DFT results

Compound; Symmetry; Case; Theory; Result
alpha-Al2O3; R-3c; vacancy of Al, charge -2, spin 1/2, about C1 symmetry, nucleus: Al with 6 O at 1.84 to 1.99 Å, 1.99 Å from the atom with the most spin; hybrid DFT (HSE06); "²⁷Al nuclear quadrupole coupling constant (NQCC) 4.62 MHz; ηQ 0.57; N↑ − N↓ in the atom's Voronoi cell -0.006 electrons; local s-channel spin population (PAW-sphere projection) -0.001 electrons; atomic p spin population ρp (PAW sphere) -0.003 electrons; d contribution to the site's PAW-sphere spin magnetisation -0.002 electrons"
wurtzite aluminum nitride; -; point defect N_Al, charge -2, spin 1, about Cs symmetry, nucleus: Al with 4 N at 1.86 to 1.92 Å, 2.89 Å from the atom with the most spin; DD-PBE0 on HSE06 geometries; "²⁷Al nuclear quadrupole coupling constant (NQCC) 8.29 MHz; N↑ − N↓ in the atom's Voronoi cell 0.033 electrons"
diamond cubic silicon; Fd-3m; S_Si-Al_Si pair, charge 0, spin 1/2, about Cs symmetry, nucleus: Al with 3 Si at 2.41 to 2.42 Å and 1 S at 2.43 Å, part of the defect, 4.07 Å from the atom with the most spin; DD-PBE0 on HSE06 geometries; "²⁷Al nuclear quadrupole coupling constant (NQCC) 17.9 MHz; N↑ − N↓ in the atom's Voronoi cell 0.016 electrons"
α-quartz silicon dioxide; P3221; N_O-Al_Si pair, charge 0, spin 1, about C1 symmetry, nucleus: Al with 3 O at 1.69 to 1.70 Å and 1 N at 1.93 Å, part of the defect, 1.93 Å from the atom with the most spin; PBEsol on HSE06 geometries; "²⁷Al nuclear quadrupole coupling constant (NQCC) 15.2 MHz; N↑ − N↓ in the atom's Voronoi cell -0.003 electrons"
wurtzite GaN; P63mc; Al on Ga's site next to a vacancy of Ga, charge 0, spin 3/2, about Cs symmetry, nucleus: Al with 4 N at 1.87 to 1.91 Å, part of the defect, 4.7 Å from the atom with the most spin; DD-PBE0 on HSE06 geometries; "²⁷Al nuclear quadrupole coupling constant (NQCC) 3.09 MHz; N↑ − N↓ in the atom's Voronoi cell 0.000 electrons"
IGZO; P2/m; F_i-Al_Ga pair, Ga and Zn ordered in rows, charge +2, spin 3/2, about C1 symmetry, nucleus: Al with 5 O at 1.82 to 1.96 Å and 1 F at 1.84 Å, part of the defect, 1.96 Å from the atom with the most spin; r2SCAN on HSE06 geometries; "²⁷Al nuclear quadrupole coupling constant (NQCC) 6.53 MHz; N↑ − N↓ in the atom's Voronoi cell -0.008 electrons"